* Ga2GeSe (space group I-42d), Sn_Ga center: a hydrogen-like model (on r²SCAN's band mass) (remark: a hydrogen-like estimate) HSE06 ionization energy of the deepest defect level, measured from the nearer band edge 0.00 eV, E_C − E_D for Sn (HSE06) 0.00 eV
* Fe3Zn (space group Fm-3m): OFR2 formation energy per atom 0.07 eV per atom
* Tl2Mg2S3 (space group R-3m): r2SCAN hydrogenic donor ionization energy E_D 37.1 meV, a_B* of a hydrogen-like donor 12.0 Å, static dielectric constant for point-charge screening 16.0
* Lu2Cu2O2(OH)SeS (space group R-3m), (0001) surface: r²SCAN+D4 surface energy γ 0.25 J m⁻²
* CsTa35Nb20Bi10 (space group P4/m): r2SCAN mean atomic volume 22.5 Å^3/atom
* Cu2AuBeZn (0 0 1) surface (space group I4mm), slab: large: r2SCAN adsorption energy E_ads of C at the r2SCAN level 3.58 eV, energy of adsorption of CO (r²SCAN meta-GGA) -0.48 eV, r2SCAN adsorption energy of C relative to that of CO 4.07 eV
* Gd8Si4O19 (space group P1): r2SCAN formation energy per atom -3.49 eV per atom
* Ir5Si4 (2 0 1) surface (space group P21/m): r2SCAN surface energy γ 1.85 J m⁻²